Calculated properties

According to collision-limit rate theory on r2SCAN-D4//ωB97X-D3(BJ), the gas-phase ligand exchange ZrH3Cl + SiH4 → ZrH4 + SiH3Cl (remark: not checked against measurements; no saddle was found, and the real rate may be far lower) has a log10 of the upper-bound bimolecular rate constant in cm³/(molecule·s) at 100 °C (high-pressure limit) of -29.6, a log10 of the upper-bound bimolecular rate constant in cm³/(molecule·s) at 200 °C (high-pressure limit) of -25.3, a log10 of the upper-bound bimolecular rate constant in cm³/(molecule·s) at 300 °C (high-pressure limit) of -22.5 and a log10 of the upper-bound bimolecular rate constant in cm³/(molecule·s) at 400 °C (high-pressure limit) of -20.5.

At the collision-limit rate theory on PBE0-D3(BJ)//ωB97X-D3(BJ) level, the gas-phase formation of Sc(CH3)Br2 and Ga(CH3)2Br from ScBr3 and Ga(CH3)3 via ligand exchange (remark: not checked against measurements; no saddle was found, and the real rate may be far lower) shows a log10 of the upper-bound bimolecular rate constant in cm³/(molecule·s) at 100 °C (high-pressure limit) of -16.1, a log10 of the upper-bound bimolecular rate constant in cm³/(molecule·s) at 200 °C (high-pressure limit) of -14.4, a log10 of the upper-bound bimolecular rate constant in cm³/(molecule·s) at 300 °C (high-pressure limit) of -13.2 and a log10 of the upper-bound bimolecular rate constant in cm³/(molecule·s) at 400 °C (high-pressure limit) of -12.4.

At the collision-limit rate theory on r2SCAN-D4//ωB97X-D3(BJ) level, the gas-phase formation of HfH2I2 and BH2I from HfHI3 and BH3 via ligand exchange (remark: not checked against measurements; no saddle was found, and the real rate may be far lower; the pair may be trapped as a complex) shows a log10 of the upper-bound bimolecular rate constant in cm³/(molecule·s) at 100 °C (high-pressure limit) of -25.5, a log10 of the upper-bound bimolecular rate constant in cm³/(molecule·s) at 200 °C (high-pressure limit) of -21.7, a log10 of the upper-bound bimolecular rate constant in cm³/(molecule·s) at 300 °C (high-pressure limit) of -19.2 and a log10 of the upper-bound bimolecular rate constant in cm³/(molecule·s) at 400 °C (high-pressure limit) of -17.4.

According to collision-limit rate theory on CCSD(T)//ωB97X-D3(BJ), the gas-phase abstraction reaction Al(CH3CH(CH3)O)(CH3)2 + Br → Al(CH3CH(CH2)O)(CH3)2 + HBr (remark: this method's rates of abstraction were about tenfold off measurements; no saddle was found, and the real rate may be far lower; the pair may be trapped as a complex) has a log10 of the upper-bound bimolecular rate constant in cm³/(molecule·s) at 100 °C (high-pressure limit) of -17.3, a log10 of the upper-bound bimolecular rate constant in cm³/(molecule·s) at 200 °C (high-pressure limit) of -15.2, a log10 of the upper-bound bimolecular rate constant in cm³/(molecule·s) at 300 °C (high-pressure limit) of -13.9 and a log10 of the upper-bound bimolecular rate constant in cm³/(molecule·s) at 400 °C (high-pressure limit) of -12.9.

At the collision-limit rate theory on PW6B95-D3(BJ)//ωB97X-D3(BJ) level, the gas-phase protolysis NiCl2 + (CH3)3CNH2 → Ni((CH3)3CNH)Cl + HCl (remark: the same calculation in ωB97M-V missed its lab check on rates; no saddle was found, and the real rate may be far lower; the pair may be trapped as a complex) shows a log10 of the upper-bound bimolecular rate constant in cm³/(molecule·s) at 100 °C (high-pressure limit) of -17.7, a log10 of the upper-bound bimolecular rate constant in cm³/(molecule·s) at 200 °C (high-pressure limit) of -16.0, a log10 of the upper-bound bimolecular rate constant in cm³/(molecule·s) at 300 °C (high-pressure limit) of -14.8 and a log10 of the upper-bound bimolecular rate constant in cm³/(molecule·s) at 400 °C (high-pressure limit) of -14.0.

At the collision-limit rate theory on PBE0-D3(BJ)//ωB97X-D3(BJ) level, the gas-phase ligand exchange via proton transfer InCl3 + (CH3)2NNH2 → In(CH3N(CH3)NH)Cl2 + HCl (remark: the same calculation in ωB97M-V missed its lab check on rates; no saddle was found, and the real rate may be far lower; the pair may be trapped as a complex) shows a log10 of the upper-bound bimolecular rate constant in cm³/(molecule·s) at 100 °C (high-pressure limit) of -21.3, a log10 of the upper-bound bimolecular rate constant in cm³/(molecule·s) at 200 °C (high-pressure limit) of -19.0, a log10 of the upper-bound bimolecular rate constant in cm³/(molecule·s) at 300 °C (high-pressure limit) of -17.4 and a log10 of the upper-bound bimolecular rate constant in cm³/(molecule·s) at 400 °C (high-pressure limit) of -16.4.

At the collision-limit rate theory on CCSD(T)//ωB97X-D3(BJ) level, Hf(NH2)2F2 + NH3 → Hf(NH2)3F + HF (gas-phase protonolysis) (remark: the same calculation in ωB97M-V missed its lab check on rates; no saddle was found, and the real rate may be far lower) shows a log10 of the upper-bound bimolecular rate constant in cm³/(molecule·s) at 100 °C (high-pressure limit) of -25.1, a log10 of the upper-bound bimolecular rate constant in cm³/(molecule·s) at 200 °C (high-pressure limit) of -21.7, a log10 of the upper-bound bimolecular rate constant in cm³/(molecule·s) at 300 °C (high-pressure limit) of -19.5 and a log10 of the upper-bound bimolecular rate constant in cm³/(molecule·s) at 400 °C (high-pressure limit) of -17.9.

At the collision-limit rate theory on CCSD(T)//ωB97X-D3(BJ) level, the gas-phase ligand exchange InH2Cl + BH3 → InH3 + BH2Cl (remark: not checked against measurements; no saddle was found, and the real rate may be far lower) shows a log10 of the upper-bound bimolecular rate constant in cm³/(molecule·s) at 100 °C (high-pressure limit) of -13.6, a log10 of the upper-bound bimolecular rate constant in cm³/(molecule·s) at 200 °C (high-pressure limit) of -12.7, a log10 of the upper-bound bimolecular rate constant in cm³/(molecule·s) at 300 °C (high-pressure limit) of -12.1 and a log10 of the upper-bound bimolecular rate constant in cm³/(molecule·s) at 400 °C (high-pressure limit) of -11.6.

According to collision-limit rate theory on CCSD(T)//ωB97X-D3(BJ), the gas-phase ligand exchange Sc(C2H5)Cl2 + Zn(C2H5)2 → Sc(C2H5)2Cl + Zn(C2H5)Cl (remark: not checked against measurements; no saddle was found, and the real rate may be far lower) has a log10 of the upper-bound bimolecular rate constant in cm³/(molecule·s) at 100 °C (high-pressure limit) of -18.9, a log10 of the upper-bound bimolecular rate constant in cm³/(molecule·s) at 200 °C (high-pressure limit) of -16.9, a log10 of the upper-bound bimolecular rate constant in cm³/(molecule·s) at 300 °C (high-pressure limit) of -15.6 and a log10 of the upper-bound bimolecular rate constant in cm³/(molecule·s) at 400 °C (high-pressure limit) of -14.7.

At the collision-limit rate theory on PW6B95-D3(BJ)//ωB97X-D3(BJ) level, the gas-phase ligand exchange HfH2I2 + BH3 → HfH3I + BH2I (remark: not checked against measurements; no saddle was found, and the real rate may be far lower; one step's saddle wasn't found in DFT; the pair may be trapped as a complex) shows a log10 of the upper-bound bimolecular rate constant in cm³/(molecule·s) at 100 °C (high-pressure limit) of -26.9, a log10 of the upper-bound bimolecular rate constant in cm³/(molecule·s) at 200 °C (high-pressure limit) of -23.0, a log10 of the upper-bound bimolecular rate constant in cm³/(molecule·s) at 300 °C (high-pressure limit) of -20.5 and a log10 of the upper-bound bimolecular rate constant in cm³/(molecule·s) at 400 °C (high-pressure limit) of -18.6.